Calculated properties

At the r2SCAN+rVV10 level, erbium cobaltite perovskite shows a volumetric mass density of 9.16 g cm⁻³ and an E_hull (compound itself excluded from the hull) of -30 meV/atom. According to r²SCAN, AsBi3Mg6 [No. 148] has a volumetric mass density of 4.78 g cm⁻³, an E_hull (compound itself excluded from the hull) of 42 meV/atom and an E_coh of 2.40 eV/atom. According to r²SCAN, PtSnY [No. 62] has a volumetric mass density of 10.21 g cm⁻³, an E_hull (compound itself excluded from the hull) of 12 meV/atom, an E_coh of 5.52 eV/atom and a density of states at the Fermi energy of 0.42 per eV per atom. At the r²SCAN level, Ti5Os7Sb3 [R3m] shows a volumetric mass density of 13.36 g cm⁻³, an E_hull (compound itself excluded from the hull) of 223 meV/atom, an E_coh of 6.19 eV/atom and a density of states at the Fermi energy of 0.45 per eV per atom. According to r²SCAN, CoSiTi2VZn [No. 129] has a volumetric mass density of 5.83 g cm⁻³, an E_hull (compound itself excluded from the hull) of 175 meV/atom, an E_coh of 4.51 eV/atom and a density of states at the Fermi energy of 0.62 per eV per atom. At the r²SCAN level, CuNbO4 [No. 74] shows a volumetric mass density of 4.65 g cm⁻³, an E_hull (compound itself excluded from the hull) of 108 meV/atom and an E_coh of 5.45 eV/atom. According to r2SCAN+U, Fe8O16Ti3 [No. 2] has a volumetric mass density of 4.59 g cm⁻³ and an E_hull (compound itself excluded from the hull) of 124 meV/atom. According to r2SCAN+rVV10, manganese(II) phosphide [No. 132] has a volumetric mass density of 4.22 g cm⁻³ and an E_coh of 4.01 eV/atom. As measured, Mn3P2 (phase not stated) has a density of 5.12 g/cm³ (291 K). According to r2SCAN+U+rVV10, Fe2OCl4 [P21/m] has a volumetric mass density of 3.22 g cm⁻³. At the r²SCAN level, MgCu2 [Fd-3m] shows a volumetric mass density of 5.97 g cm⁻³, an E_coh of 3.29 eV/atom and a density of states at the Fermi energy of 0.394 per eV per atom. As measured, it has a density of 5.76 g/cm³ (single crystal, 298 K). At the r2SCAN+rVV10 level, O3SnW [No. 1] shows a volumetric mass density of 7.93 g cm⁻³, an E_hull (compound itself excluded from the hull) of 47 meV/atom, an E_coh of 5.94 eV/atom and a density of states at the Fermi energy of 0.07 per eV per atom. At the r2SCAN+rVV10 level, CrNbRuSe6 [No. 1] shows a volumetric mass density of 6.33 g cm⁻³, an E_hull (compound itself excluded from the hull) of 48 meV/atom, an E_coh of 4.43 eV/atom and a density of states at the Fermi energy of 0.10 per eV per atom.